With r2SCAN, we obtain for C1 Si22 Sn1 (Amm2) a mean distance from C to its 4 nearest neighbours of 1.997 Å.
With PBE, we obtain for C5 Ge3 Si6 Sn2 (Imm2) a mean distance from C to its 4 nearest neighbours of 2.067 Å.
With r2SCAN, we obtain for ordered Sn<sub>0.25</sub>Si<sub>0.75</sub>C (Cm) a mean distance from C to its 4 nearest neighbours of 1.856 Å.
Calculations on silicon carbide (Iba2) with r2SCAN yield a mean distance from C to its 4 nearest neighbours of 1.863 Å.